Simulation summary

The band of the bend of OH bonded to Si (mixed with the motion of the slab's own bonds; the 3rd highest in wavenumber of 3 such; one mode per cell) at the reacting site after the step Ge-O-H* + HfCl4 → Ge-O-HfCl3* + HCl (earlier: GeCl4 binds at O-H and loses Cl as HCl, then H2O replaces the grafted group's Cl with OH, releasing HCl (three times)) on SiO2(101) (α-cristobalite, 4.9 single silanols/nm²) (in-plane cell area of 1.6 nm²) was studied in rev-vdW-DF2 (remark: such values missed their lab check in r2SCAN+rVV10; the product may have lower forms; less sure, as it couples to atoms that were held), where its harm. freq. equals 845 1/cm. The band of the Si-O stretch of OH bonded to Si (one mode per cell) on fully OH-passivated Si(111) (one group on each first-layer atom) (in-plane cell area of 1.2 nm²) was studied in r2SCAN+rVV10 (remark: an idealized termination), where its harm. freq. equals 858 1/cm and its harmonic vibrational frequency upon H-to-D isotopic substitution equals 855 1/cm.